{"compound": "K2PbSe2", "space_group": "P-3m1", "method": "r2SCANh", "computed smallest direct gap [eV]": 2.528}
{"compound": "wurtzite-derived Mg2PN3", "method": "HSE06", "computed smallest direct gap [eV]": 5.827}
{"compound": "B7N4P3", "space_group": "I-4m2", "system": "at 3 gigapascals", "method": "TASK", "computed smallest direct gap [eV]": 1.217}
{"compound": "Cs2Rb2NaAg3S4", "space_group": "Fmm2", "system": "with the lattice vectors of Cs2Rb2K3NaS4", "method": "HSE06", "computed smallest direct gap [eV]": 1.792}